Simulation summary

Task: estimate the rev-vdW-DF2 result for the elementary step H₂* → 2H* on Ru(101̄5) in the presence of 5.9 C₂H₅* per nm² (periodic surface cell of 1.35 square nanometres) (remark: this method missed its lab check on clean surfaces' barriers; the layer rearranges into a lower form than its reference; it may split as it lands; the barrier may be too high, as the path starts above the reactants' lowest state; counts from the reactant's rearranged layer; the top may be too high, as its layer is in a higher form than the reactant's; the search may have missed a lower arrangement of the layer).
Answer: activation barrier from the adsorbed reactant 0.63 eV

Task: estimate the optB88-vdW//rev-vdW-DF2 result for CC(O)CC(C)O(a) → CC(O)CCO(a) + C(a) on the molybdenum (321) surface (remark: the same calculation in rev-vdW-DF2 missed its lab check).
Answer: activation barrier from the adsorbed reactant 1.21 eV

Q: What does optB88-vdW//rev-vdW-DF2 give for the dissociation of adsorbed CH₃C(O)O into adsorbed CH₃CO and O on Ir(211) (remark: the same calculation in rev-vdW-DF2 missed its lab check)?
A: The activation barrier from the adsorbed reactant is 1.29 eV.